Crystal & System & Theory & Remark & Surface distortion energy [eV] & Adsorbate-slab interaction energy, excluding deformation energies [eV] & ΔEc,nl on adsorption (nonlocal dispersion term) [eV] & Adsorption ΔZPE [eV] & Largest harmonic wavenumber of the adsorbed species [cm^-1] \\
\hline
adsorbed atomic O on clean monoclinic ZrO2(001) & coverage 0.93 per nm² & r²SCAN+rVV10 & the surface is metastable, as it has a lower form & 1.12 & -4.12 & -0.11 & 0.08 & 885 \\